First-principles data

Dissolved Re in Os (space group P63/mmc) was studied in r²SCAN (remark: this method missed its lab check on differences between solutes), where its equilibrium activation energy of diffusion by vacancies, from its most stable site equals 6.53 eV.